Crystal  Space group  Functional  Atomic volume [Å³/atom]
Mg4YPt2  No. 136  DFT-r2SCAN  20.0